First-principles data

We ran HISS on In3Mg (I4/mmm, No. 139) and found that its volume per atom is 24.4 Å^3/atom.

We ran HSE06 on Sr2GeS4 (P2_1/m, No. 11) and found that its volume per atom is 25.5 Å^3/atom.

When InNiRhCd (F-43m, No. 216) is calculated with r2SCAN+rVV10, the volume per atom is 15.5 Å^3/atom.

We ran PET-OMat-S (machine-learned potential) on BaP (C2/m, No. 12) and found that its volume per atom is 31.6 Å^3/atom.

When NaGeAs (P6_3mc, No. 186) is calculated with HSE06, the volume per atom is 23.6 Å^3/atom.

We ran PBEsol on GaAlP2 (R3m) and found that its volume per atom is 20.3 Å^3/atom.

We ran r²SCAN on Cu2Ag2CaSrSi4 (C222, No. 21) and found that its volume per atom is 18.2 Å^3/atom.

When FrTl2NbSe4 (I-42m) is calculated with r2SCAN+D3(BJ)-ATM, the volume per atom is 34.7 Å^3/atom.

When SnPtSeS2 (C2/m, No. 12) is calculated with rVV10, the volume per atom is 25.4 Å^3/atom.

We ran r²SCAN on Ta2K2SeS3 (P3m1, No. 156) and found that its volume per atom is 20.5 Å^3/atom.

We ran r²SCAN on AlSc2N3 (Cmcm, No. 63) and found that its volume per atom is 10.5 Å^3/atom.

We ran PBEsol on Zn2AuCa2 (Immm, No. 71) and found that its volume per atom is 21.8 Å^3/atom.